Calculated properties

compound, symmetry, theory, conduction-band effective mass [m0]
Na2ZnHfSeS3, Cm, DFT-r2SCAN, 0.66